Crystal, Space group, System, Functional, Remark, Result
MgLaPdAg, R3m, -, DFT (PBEsol), -, density of electronic states g(E) within roughly 0.2 eV on either side of the Fermi level 0.540 states/eV per atom; mean Fermi velocity ⟨v_F⟩ 5.255 10⁵ m/s; G_H 27.45 GPa; Young's modulus (Voigt–Reuss–Hill average) 72.40 GPa; elastic constant C11 111.7 GPa; elastic constant C12 54.50 GPa
Ag5Au7 (010), "C2/m, monoclinic", film 8.6 angstroms in thickness, r2SCAN meta-GGA, doubtful, density of electronic states g(E) within roughly 0.2 eV on either side of the Fermi level 0.326 states/eV per atom